We ran r²SCAN on an O atom (neighbours In at 2.05 Å (which has 5 O), In at 2.12 Å (5 O), In at 2.13 Å (6 O)) in amorphous oxide with a metal composition of In:Ga:Zn = 2:1:1 (no defects, quench #6) (remark: not checked against measurements; a learned potential made the glass) and found that its initial-state chemical shift of the O 1s binding energy from its mean in the defect-free film is -0.16 eV.

When an O atom (bonded to 1 In and 3 Zn; to 2 In and 2 Zn without the defect; 3.96 Å from the defect) at an O vacancy holding one H (charge +1; as H on metal; the missing O was bonded to 1 In, 1 Ga and 1 Zn; nearest metals Ga at 1.6 Å, Zn at 2.1 Å, In at 2.5 Å, Zn at 3.0 Å and In at 3.6 Å) in reduced-density amorphous InGaZnO4 (ρ = 5.24 g cm⁻³) is calculated with r²SCAN (remark: not checked against measurements; a learned potential made the glass; without the cell's charged background, about 0.2 eV higher per unit of positive charge; with the core hole its sign may differ), the initial-state chemical shift of the O 1s binding energy from its mean in the defect-free film is -0.31 eV and the initial-state contribution to the O 1s binding energy shift, referenced to the same atom with no defect present is -0.18 eV.

When an O atom (bonded to 4 Zn; 3.03 Å from the defect) at an O vacancy (charge 0; the missing O was bonded to 2 Ga and 1 Zn; nearest metals Ga at 1.4 Å, Ga at 1.6 Å, Zn at 1.7 Å, Zn at 3.3 Å and Zn at 3.4 Å) in amorphous Ga-Zn mixed oxide with a molar Ga-to-Zn ratio of 1:5 is calculated with r²SCAN (remark: not checked against measurements; a learned potential made the glass; with the core hole its sign may differ), the initial-state chemical shift of the O 1s binding energy from its mean in the defect-free film is 0.11 eV and the initial-state contribution to the O 1s binding energy shift, referenced to the same atom with no defect present is 0.05 eV.

We ran r²SCAN on an O atom (bonded to 3 In and 1 Ga; 2.73 Å from the defect) at an O vacancy holding one H (charge -1; as H on metal; the missing O was bonded to 3 In and 1 Ga; nearest metals In at 2.1 Å, Ga at 2.2 Å, In at 2.5 Å, In at 2.7 Å and In at 3.7 Å) in amorphous In-Ga oxide (In:Ga = 3:1) (remark: not checked against measurements; a learned potential made the glass; it may ionize in a larger cell; metals trap two of the electrons, and in HSE06 such forms are almost never as stable as charge +1; without the cell's charged background, about 0.2 eV higher per unit of positive charge; with the core hole its sign may differ) and found that its initial-state chemical shift of the O 1s binding energy from its mean in the defect-free film is -0.17 eV and its initial-state contribution to the O 1s binding energy shift, referenced to the same atom with no defect present is -0.45 eV.

We ran r²SCAN on an O atom (bonded to 1 In and 2 Ga; 3.13 Å from the defect) at an O vacancy (charge 0; the missing O was bonded to 2 In and 1 Ga; nearest metals In at 1.8 Å, In at 2.3 Å, Ga at 2.6 Å, Ga at 3.0 Å and Ga at 3.3 Å) in amorphous oxide with a metal composition of In:Ga:Zn = 3:2:1 (remark: not checked against measurements; a learned potential made the glass; it may ionize in a larger cell; with the core hole its sign may differ) and found that its initial-state chemical shift of the O 1s binding energy from its mean in the defect-free film is 0.81 eV and its initial-state contribution to the O 1s binding energy shift, referenced to the same atom with no defect present is 0.05 eV.

We ran r²SCAN on an O atom (of a hydroxyl; neighbours In at 2.16 Å (which has 5 O), In at 2.33 Å (5 O), In at 2.34 Å (6 O); H at 0.967 Å; 0.97 Å from the defect) at interstitial H (charge +1; as a hydroxyl; nearest metals In at 2.7 Å, In at 2.7 Å, In at 2.7 Å, In at 2.8 Å and In at 2.9 Å) in amorphous In2O3 (remark: not checked against measurements; a learned potential made the glass; without the cell's charged background, about 0.2 eV higher per unit of positive charge; with the core hole its sign may differ) and found that its initial-state chemical shift of the O 1s binding energy from its mean in the defect-free film is 0.70 eV and its initial-state contribution to the O 1s binding energy shift, referenced to the same atom with no defect present is 1.63 eV.

When an O atom (bonded to 3 Ga; to 1 In and 2 Ga without the defect; 3.14 Å from the defect) at interstitial H (charge -1; as a hydroxyl; nearest metals Ga at 2.4 Å, In at 2.7 Å, In at 2.8 Å, In at 2.8 Å and In at 3.2 Å) in amorphous In-Ga mixed oxide with a molar In-to-Ga ratio of 2:1 is calculated with r²SCAN (remark: not checked against measurements; a learned potential made the glass; it may ionize in a larger cell; metals trap two of the electrons, and in HSE06 such forms are almost never as stable as charge +1; without the cell's charged background, about 0.2 eV higher per unit of positive charge; with the core hole its sign may differ), the initial-state chemical shift of the O 1s binding energy from its mean in the defect-free film is 0.48 eV and the initial-state contribution to the O 1s binding energy shift, referenced to the same atom with no defect present is 0.35 eV.

We ran r²SCAN on an O atom (bonded to 4 Zn; 2.72 Å from the defect) at interstitial H (charge -1; as H on metal; nearest metals Zn at 1.7 Å, Zn at 1.7 Å, Zn at 1.8 Å, Zn at 2.8 Å and In at 3.2 Å) in amorphous In-Zn oxide (In:Zn = 1:2) (remark: not checked against measurements; a learned potential made the glass; it may ionize in a larger cell; usually not the lowest form at this charge; without the cell's charged background, about 0.2 eV higher per unit of positive charge; with the core hole its sign may differ) and found that its initial-state chemical shift of the O 1s binding energy from its mean in the defect-free film is -0.01 eV and its initial-state contribution to the O 1s binding energy shift, referenced to the same atom with no defect present is -0.39 eV.

When an O atom (bonded to 3 In and 1 Zn; 3.03 Å from the defect) at an O vacancy holding one H (charge +1; as H on metal; the missing O was bonded to 2 In, 1 Ga and 1 Zn; nearest metals Ga at 1.9 Å, In at 2.4 Å, In at 2.5 Å, Zn at 2.6 Å and In at 3.4 Å) in amorphous oxide with a metal composition of In:Ga:Zn = 3:1:1 is calculated with r²SCAN (remark: not checked against measurements; a learned potential made the glass; without the cell's charged background, about 0.2 eV higher per unit of positive charge; with the core hole its sign may differ), the initial-state chemical shift of the O 1s binding energy from its mean in the defect-free film is 0.15 eV and the initial-state contribution to the O 1s binding energy shift, referenced to the same atom with no defect present is 0.13 eV.

When an O atom (bonded to 3 Ga; 2.53 Å from the defect) at an O vacancy holding one H (charge -1; as H on metal; the missing O was bonded to 1 In and 2 Ga; nearest metals Ga at 1.6 Å, Ga at 2.2 Å, In at 2.5 Å, Ga at 2.7 Å and Ga at 3.5 Å) in amorphous oxide with a metal composition of In:Ga:Zn = 2:3:1 is calculated with r²SCAN (remark: not checked against measurements; a learned potential made the glass; it may ionize in a larger cell; metals trap two of the electrons, and in HSE06 such forms are almost never as stable as charge +1; without the cell's charged background, about 0.2 eV higher per unit of positive charge; with the core hole its sign may differ), the initial-state chemical shift of the O 1s binding energy from its mean in the defect-free film is 0.73 eV and the initial-state contribution to the O 1s binding energy shift, referenced to the same atom with no defect present is -0.12 eV.

When an O atom (bonded to 2 In, 1 Ga and 1 Zn; 2.48 Å from the defect) at interstitial H (charge +1; as a hydroxyl; nearest metals Zn at 2.2 Å, Zn at 2.5 Å, In at 2.6 Å, In at 2.7 Å and Ga at 2.9 Å) in amorphous oxide with a metal composition of In:Ga:Zn = 5:1:6 is calculated with r²SCAN (remark: not checked against measurements; a learned potential made the glass; without the cell's charged background, about 0.2 eV higher per unit of positive charge; with the core hole its sign may differ), the initial-state chemical shift of the O 1s binding energy from its mean in the defect-free film is 0.39 eV and the initial-state contribution to the O 1s binding energy shift, referenced to the same atom with no defect present is 0.14 eV.

When an O atom (bonded to 1 Ga and 3 Zn; 2.83 Å from the defect) at an O vacancy (charge +2; the missing O was bonded to 1 In and 3 Zn; nearest metals Zn at 1.9 Å, Zn at 2.1 Å, In at 2.2 Å, Zn at 2.5 Å and Zn at 3.6 Å) in amorphous oxide with a metal composition of In:Ga:Zn = 1:1:4 is calculated with r²SCAN (remark: not checked against measurements; a learned potential made the glass; without the cell's charged background, about 0.2 eV higher per unit of positive charge; with the core hole its sign may differ), the initial-state chemical shift of the O 1s binding energy from its mean in the defect-free film is 0.56 eV and the initial-state contribution to the O 1s binding energy shift, referenced to the same atom with no defect present is 0.47 eV.